{"compound": "monoclinic In4Ga2P3Sb2As", "space_group": "Cm", "method": "PBEsol", "enthalpy of mixing ΔH_mix from the Cm end members In4Ga2P3Sb3 and In4Ga2P3As3 [meV/atom]": 8.668}